DFT results

According to r2SCAN + a wind-force scattering model, the exchange of a solute Hf atom with a neighboring Ru vacancy in Ru (space group P6$_3$/mmc, no. 194) (2.64 Å hop along (0.33, 0.67, 0.5) in fractional coordinates) (remark: this method missed its lab check; its sign is often wrong in transition metals) has an electromigration wind-force coefficient K, Z*$_{wind}$ × ρ, with j parallel to the jump vector (negative = force in the direction of electron flow) of 85 μΩ·cm, an electron-wind coefficient K = Z*$_{wind}$ ρ for current along c (negative for a push along the electron flow) of 76 μΩ·cm and a K (Z$_{wind}$ × ρ, electron wind), j ⊥ c, negative in the direction of electron flow of 100 μΩ·cm.

According to RPBE + a wind-force scattering model, the jump of one host W atom into a neighboring W vacancy in WSi2 (space group I4/mmm) (3.21 Å jump with fractional vector 0, -1, 0) (remark: the same calculation in r2SCAN missed its lab check; the scattering model may not suit this case; its sign is often wrong in transition metals) has an electromigration wind-force coefficient K, Z*$_{wind}$ × ρ, with j parallel to the jump vector (negative = force in the direction of electron flow) of -2853 μΩ·cm.

According to PBEsol + a wind-force scattering model, the exchange of a solute Mn atom with a neighboring Cu vacancy in Cu (space group Fm$\bar{3}$m, no. 225) (2.53 Å hop along (0, 0.5, 0.5) in fractional coordinates) (remark: the same calculation in r2SCAN missed its lab check; the functionals differ widely) has an electromigration wind-force coefficient K, Z*$_{wind}$ × ρ, with j parallel to the jump vector (negative = force in the direction of electron flow) of -78 μΩ·cm.

At the RPBE + a wind-force scattering model level, the exchange of a solute Ge atom with a neighboring Ta vacancy in Ta (space group Im$\bar{3}$m, no. 229) (2.86 Å hop along (0.5, 0.5, 0.5) in fractional coordinates) (remark: the same calculation in r2SCAN missed its lab check; its sign is often wrong in transition metals) shows an electromigration wind-force coefficient K, Z*$_{wind}$ × ρ, with j parallel to the jump vector (negative = force in the direction of electron flow) of 104 μΩ·cm.